optB88-vdW//r2SCAN+rVV10 gives the reaction N-H* + Hf(NMe2)4 → N-Hf(NMe2)3* + HNMe2 (Hf(NMe2)4 = tetrakis(dimethylamido)hafnium) at a full inhibitor layer of butyltrihydroxysilane (bound by Si(nBu)(OH)3 + NH2* → SiC4H11O3* + NH3; 3.4 per nm²) on amorphous Si3N4 with 4.3 NH2 and 4.3 NH per 100 Å² of surface (1.16 nm² supercell) (remark: not checked against measurements; from a constrained structure, not a true saddle; its edge-sharing tetrahedra may be unusually reactive; one patch of a glass that a learned potential made; the slab has a lower form) an E_TS relative to the separated reactants of 6.06 eV, an activation barrier from the adsorbed state of 7.15 eV and a shift of the transition-state energy by the inhibitor, inhibited less uninhibited surface, each at its best site of 7.00 eV.
rev-vdW-DF2 on r2SCAN+rVV10 geometries predicts that the reaction Si-O + HCl → Si-Cl + H-O of one molecule with one Si-O bond in non-crystalline SiO2 (attack on Si bonded to 4 O, cleaving one typical 1.61 Å bond to O that bridges 2 Si at 158°) (remark: barely checked against measurements; a learned potential made the glass; probably about 0.2 eV too low, to judge by coupled cluster on molecules) has a barrier height ΔE‡ relative to the infinitely separated molecule and glass of 1.47 eV and an activation energy relative to the molecule's lowest-energy state next to the bond of 1.31 eV.